formula & system & method & remark & per-cell infrared absorption intensity for light polarized normal to the surface [km/mol] \\
\hline
(101)-oriented alpha-cristobalite SiO2 with 4.9 Q3 Si-OH surface sites per nm² & band of the C-C stretch of CH3 bonded to C (mixed with the antisymmetric N-C stretch of CH2 bonded to C and N; rock of CH3 bonded to C; one mode per cell) at the reacting site after the step O-SiMe3* + SiH2(NEt2)2 → O-SiH2(NEt2)* + SiMe3(NEt2) (earlier: SiMe3(NMe2) binds at O-H and loses NMe2 as HNMe2), 1.6 nm² cell & rev-vdW-DF2 & not checked against measurements; the product may have lower forms & 2.9 \\